First-principles data

Calculations on an isolated neutral C–P atom pair (lowest electronic state found, relative to the separated-atom limit) with scalar-relativistic PBE0 (remark: not checked against measurements) yield a V(r = 0.07 Å) of 11623.3 eV, a V(r = 0.1 Å) of 6894.0 eV, a V(r = 0.125 Å) of 4846.7 eV, a V(r = 0.15 Å) of 3587.7 eV, a V(r = 0.2 Å) of 2182.0 eV and a V(r = 0.25 Å) of 1431.1 eV.

With scalar-relativistic PBE0, we obtain for an isolated pair of neutral Ti and Sb atoms (lowest electronic state found, relative to the separate atoms) (remark: not checked against measurements) a V(r = 2 Å) of 0.712 eV, a V(r = 2.2 Å) of -1.121 eV and a V(r = 2.4 Å) of -1.775 eV.

Calculations on an isolated neutral Be–Te atom pair (lowest electronic state found, relative to the separated-atom limit) with scalar-relativistic MP2 (remark: not checked against measurements) yield a V(r = 0.125 Å) of 9498.8 eV, a V(r = 0.15 Å) of 6937.7 eV, a V(r = 0.2 Å) of 4101.0 eV, a V(r = 0.25 Å) of 2590.4 eV, a V(r = 0.3 Å) of 1710.1 eV and a V(r = 0.35 Å) of 1180.7 eV.

With scalar-relativistic r2SCAN, we obtain for an isolated pair of neutral He and Sb atoms (lowest electronic state found, relative to the separate atoms) (remark: not checked against measurements) a V(r = 2.4 Å) of 0.476 eV, a V(r = 2.6 Å) of 0.273 eV, a V(r = 2.8 Å) of 0.155 eV, a V(r = 3 Å) of 0.088 eV and a V(r = 3.25 Å) of 0.044 eV.

With scalar-relativistic ωB97M-V, we obtain for an isolated neutral He–N atom pair (lowest electronic state found, relative to the separated-atom limit) (remark: not checked against measurements) a V(r = 0.05 Å) of 3041.1 eV, a V(r = 0.07 Å) of 1969.3 eV, a V(r = 0.1 Å) of 1208.5 eV, a V(r = 0.125 Å) of 874.3 eV, a V(r = 0.15 Å) of 661.0 eV and a V(r = 0.2 Å) of 406.9 eV.

Calculations on an isolated neutral Hg–Pb atom pair (lowest electronic state found, relative to the separated-atom limit) with scalar-relativistic PBE0 (remark: not checked against measurements; lacks spin-orbit coupling, which matters here) yield a V(r = 1.2 Å) of 176.5 eV, a V(r = 1.3 Å) of 116.3 eV, a V(r = 1.4 Å) of 76.11 eV, a V(r = 1.5 Å) of 49.71 eV, a V(r = 1.6 Å) of 32.45 eV and a V(r = 1.8 Å) of 13.62 eV.

Calculations on an isolated neutral P–Pd atom pair (lowest electronic state found, relative to the separated-atom limit) with scalar-relativistic PBE0 (remark: not checked against measurements) yield a V(r = 0.25 Å) of 7482.8 eV, a V(r = 0.3 Å) of 4949.0 eV, a V(r = 0.35 Å) of 3446.1 eV, a V(r = 0.4 Å) of 2424.2 eV, a V(r = 0.45 Å) of 1732.7 eV and a V(r = 0.5 Å) of 1270.4 eV.

Calculations on an isolated pair of neutral Ne and Pt atoms (lowest electronic state found, relative to the separate atoms) with scalar-relativistic MP2 (remark: not checked against measurements; lacks spin-orbit coupling, which matters here) yield a V(r = 0.9 Å) of 137.5 eV, a V(r = 1 Å) of 85.70 eV, a V(r = 1.1 Å) of 52.92 eV, a V(r = 1.2 Å) of 32.31 eV, a V(r = 1.3 Å) of 19.54 eV and a V(r = 1.4 Å) of 11.75 eV.

With scalar-relativistic CCSD(T), we obtain for an isolated neutral N–Mg atom pair (lowest electronic state found, relative to the separated-atom limit) (remark: not checked against measurements; less sure, as one determinant describes the pair poorly) a V(r = 1.3 Å) of 7.153 eV.

With scalar-relativistic CCSD(T), we obtain for an isolated pair of neutral Li and Zn atoms (lowest electronic state found, relative to the separate atoms) (remark: not checked against measurements) a V(r = 0.3 Å) of 749.5 eV, a V(r = 0.35 Å) of 512.3 eV, a V(r = 0.4 Å) of 366.3 eV, a V(r = 0.45 Å) of 271.2 eV, a V(r = 0.5 Å) of 205.4 eV and a V(r = 0.6 Å) of 121.1 eV.

With scalar-relativistic PBE0, we obtain for an isolated neutral Na–Re atom pair (lowest electronic state found, relative to the separated-atom limit) (remark: not checked against measurements; lacks spin-orbit coupling, which matters here) a V(r = 1.5 Å) of 12.97 eV, a V(r = 1.6 Å) of 9.207 eV, a V(r = 1.8 Å) of 4.693 eV, a V(r = 2 Å) of 2.236 eV, a V(r = 2.2 Å) of 0.930 eV and a V(r = 2.4 Å) of 0.261 eV.

With scalar-relativistic r2SCAN, we obtain for an isolated neutral Ne–La atom pair (lowest electronic state found, relative to the separated-atom limit) (remark: not checked against measurements; r2SCAN's free La atom has a configuration that isn't the lowest in CCSD(T)) a V(r = 2.6 Å) of 0.204 eV, a V(r = 2.8 Å) of 0.108 eV and a V(r = 3 Å) of 0.062 eV.

With scalar-relativistic PBE0, we obtain for an isolated neutral Ar–I atom pair (lowest electronic state found, relative to the separated-atom limit) (remark: not checked against measurements) a V(r = 3.25 Å) of 0.038 eV and a V(r = 3.5 Å) of 0.005 eV.

With scalar-relativistic r2SCAN, we obtain for an isolated neutral V–As atom pair (lowest electronic state found, relative to the separated-atom limit) (remark: not checked against measurements) a V(r = 0.25 Å) of 8146.1 eV, a V(r = 0.3 Å) of 5297.3 eV, a V(r = 0.35 Å) of 3649.6 eV, a V(r = 0.4 Å) of 2561.1 eV, a V(r = 0.45 Å) of 1777.1 eV and a V(r = 0.5 Å) of 1265.3 eV.

With scalar-relativistic LDA, we obtain for an isolated neutral Ca–Ge atom pair (lowest electronic state found, relative to the separated-atom limit) (remark: not checked against measurements) a V(r = 1.8 Å) of 2.899 eV, a V(r = 2 Å) of 0.695 eV, a V(r = 2.2 Å) of -0.702 eV and a V(r = 2.4 Å) of -1.654 eV.

With scalar-relativistic PBE0, we obtain for an isolated pair of neutral Zn and Se atoms (lowest electronic state found, relative to the separate atoms) (remark: not checked against measurements) a V(r = 0.6 Å) of 898.5 eV, a V(r = 0.7 Å) of 527.4 eV, a V(r = 0.8 Å) of 297.3 eV, a V(r = 0.9 Å) of 171.3 eV, a V(r = 1 Å) of 102.6 eV and a V(r = 1.1 Å) of 63.18 eV.

With scalar-relativistic PBE0, we obtain for an isolated neutral Ba–Au atom pair (lowest electronic state found, relative to the separated-atom limit) (remark: not checked against measurements) a V(r = 0.4 Å) of 9194.1 eV, a V(r = 0.45 Å) of 6438.2 eV, a V(r = 0.5 Å) of 4662.8 eV, a V(r = 0.6 Å) of 2593.6 eV, a V(r = 0.7 Å) of 1496.8 eV and a V(r = 0.8 Å) of 906.1 eV.

Calculations on an isolated neutral Na–Sc atom pair (lowest electronic state found, relative to the separated-atom limit) with scalar-relativistic CCSD(T) (remark: not checked against measurements) yield a V(r = 0.9 Å) of 87.16 eV, a V(r = 1 Å) of 60.94 eV, a V(r = 1.1 Å) of 42.06 eV, a V(r = 1.2 Å) of 28.85 eV, a V(r = 1.3 Å) of 19.95 eV and a V(r = 1.4 Å) of 13.73 eV.

Calculations on an isolated pair of neutral Li and V atoms (lowest electronic state found, relative to the separate atoms) with scalar-relativistic ωB97M-V (remark: not checked against measurements) yield a V(r = 0.07 Å) of 8782.7 eV, a V(r = 0.1 Å) of 5199.3 eV, a V(r = 0.125 Å) of 3667.2 eV, a V(r = 0.15 Å) of 2722.2 eV, a V(r = 0.2 Å) of 1639.3 eV and a V(r = 0.25 Å) of 1047.8 eV.

With scalar-relativistic r2SCAN, we obtain for an isolated neutral Br–Te atom pair (lowest electronic state found, relative to the separated-atom limit) (remark: not checked against measurements) a V(r = 0.7 Å) of 909.8 eV, a V(r = 0.8 Å) of 553.7 eV, a V(r = 0.9 Å) of 342.7 eV, a V(r = 1 Å) of 219.7 eV, a V(r = 1.1 Å) of 145.3 eV and a V(r = 1.2 Å) of 97.75 eV.

Calculations on an isolated neutral B–I atom pair (lowest electronic state found, relative to the separated-atom limit) with scalar-relativistic LDA (remark: not checked against measurements) yield a V(r = 1.1 Å) of 36.84 eV, a V(r = 1.2 Å) of 22.64 eV, a V(r = 1.3 Å) of 12.92 eV, a V(r = 1.4 Å) of 6.388 eV, a V(r = 1.5 Å) of 2.074 eV and a V(r = 1.6 Å) of -0.722 eV.

Calculations on an isolated neutral W–Re atom pair (lowest electronic state found, relative to the separated-atom limit) with scalar-relativistic PBE0 (remark: not checked against measurements; lacks spin-orbit coupling, which matters here) yield a V(r = 1.1 Å) of 159.9 eV, a V(r = 1.2 Å) of 94.41 eV, a V(r = 1.3 Å) of 54.49 eV, a V(r = 1.4 Å) of 30.09 eV, a V(r = 1.5 Å) of 15.33 eV and a V(r = 1.6 Å) of 6.592 eV.

Calculations on an isolated pair of neutral Ba and Lu atoms (lowest electronic state found, relative to the separate atoms) with scalar-relativistic LDA (remark: not checked against measurements) yield a V(r = 2.6 Å) of -0.415 eV and a V(r = 2.8 Å) of -0.786 eV.

Calculations on an isolated neutral He–Cs atom pair (lowest electronic state found, relative to the separated-atom limit) with scalar-relativistic MP2 (remark: not checked against measurements) yield a V(r = 0.4 Å) of 487.4 eV, a V(r = 0.45 Å) of 367.4 eV, a V(r = 0.5 Å) of 283.3 eV, a V(r = 0.6 Å) of 174.1 eV, a V(r = 0.7 Å) of 109.8 eV and a V(r = 0.8 Å) of 71.30 eV.